{"compound": "Sr₂CdReO₆", "space_group": "#12", "method": "r²SCAN", "E_form [eV/atom]": -2.32}
{"compound": "AgTiTeO₆", "space_group": "#15", "method": "r²SCAN", "E_form [eV/atom]": -1.56}
{"compound": "Sc₅GeSb₂", "space_group": "#62", "method": "r²SCAN", "E_form [eV/atom]": -0.96}
{"compound": "Tl₃InO₆", "space_group": "#148", "method": "r²SCAN", "E_form [eV/atom]": -1.03}
{"compound": "CaAu₆Zn₆", "space_group": "#191", "method": "r²SCAN", "E_form [eV/atom]": -0.36}
{"compound": "Y5Pd2Sn", "space_group": "I4/mcm", "method": "r²SCAN", "E_form [eV/atom]": -0.74}
{"compound": "C4H12N6NiS2", "space_group": "P21/c", "method": "r2SCAN+rVV10", "E_form [eV/atom]": -0.12}
{"compound": "NiSiSe3", "space_group": "C2/m", "method": "r2SCAN+rVV10", "E_form [eV/atom]": -0.40}
{"compound": "Au₅Zn₄In", "space_group": "#123", "method": "r²SCAN", "E_form [eV/atom]": -0.20}
{"compound": "ZrZnAl", "space_group": "#187", "method": "r²SCAN", "E_form [eV/atom]": -0.51}
{"compound": "Pr₅Mg₄₁", "space_group": "#87", "method": "r²SCAN", "E_form [eV/atom]": -0.08}
{"compound": "Mg₆Ni₂Sn", "space_group": "#71", "method": "r²SCAN", "E_form [eV/atom]": -0.11}
{"compound": "CaPt3B", "space_group": "P4mm", "method": "r²SCAN", "E_form [eV/atom]": -0.78}
{"compound": "K₄CePr₃S₈", "space_group": "#166", "method": "r2SCAN+rVV10", "E_form [eV/atom]": -2.14}
{"compound": "TlCuIF₂", "space_group": "#11", "method": "r²SCAN", "E_form [eV/atom]": -1.35}
{"compound": "Ca6MgIn3", "space_group": "P21/m", "method": "r²SCAN", "E_form [eV/atom]": -0.38}
{"compound": "Ba₂Zn₂SnGe", "space_group": "#187", "method": "r²SCAN", "E_form [eV/atom]": -0.60}
{"compound": "Na₃Mn₂USe₆", "space_group": "#12", "method": "r²SCAN", "E_form [eV/atom]": -1.29}
{"compound": "CaMg₉Zn₃", "space_group": "#12", "method": "r²SCAN", "E_form [eV/atom]": -0.09}
{"compound": "L21 Ru₂HfAl", "method": "r²SCAN", "E_form [eV/atom]": -0.79}
{"compound": "Sc₂CrMn₃", "space_group": "#194", "method": "r²SCAN", "E_form [eV/atom]": -0.10}
{"compound": "CmCd₃P₃", "space_group": "#194", "method": "r²SCAN", "E_form [eV/atom]": -0.59}
{"compound": "Sc(SeO₃)(OH)", "space_group": "#2", "method": "r²SCAN", "E_form [eV/atom]": -1.98}
{"compound": "Mg₂TiPd₉", "space_group": "#123", "method": "r²SCAN", "E_form [eV/atom]": -0.54}